crystal & system & theory & remark & A_iso(³¹P) [MHz] & axial hyperfine parameter b of phosphorus-31 (with A∥ = a + 2b) [MHz] \\
\hline
zincblende InP & N_P-H_i complex, charge 0, spin 1/2, about C3v symmetry, nucleus: P with 4 In at 2.56 to 2.57 Å, 8.77 Å from the atom with the most spin, mean of 6 alike & DD-PBE0 on HSE06 geometries & the isotropic part lacks core polarization & 7.53 & 0.64 \\